Simulation summary

cubic silver bromide (111) on trigonal hafnium disulfide (0001) by r2SCAN+rVV10 with HSE06 band edges → hole barrier from the film into the substrate 1.09 eV, electron barrier from the substrate into the film 1.19 eV
silica(100) [P4_12_12] on tetragonal barium titanate (110) by r2SCAN+rVV10 with HSE06 band edges → hole barrier from the film into the substrate -1.44 eV, electron barrier from the substrate into the film 2.83 eV